{"formula": "Rh4TiMg3", "sg": "R-3m", "xc": "PET-MAD-S 1.6 (machine-learned potential)", "bulk modulus B0 [GPa]": 139}
{"formula": "Li2InAlSe3S", "sg": "Cm", "xc": "PET-MAD-S 1.6 (machine-learned potential)", "bulk modulus B0 [GPa]": 40}
{"formula": "SnIrTe4", "sg": "C2/m", "xc": "PET-OMAD-S (machine-learned potential)", "bulk modulus B0 [GPa]": 57}
{"formula": "CaAgSb", "sg": "F-43m", "xc": "DFT (PBEsol)", "bulk modulus B0 [GPa]": 57}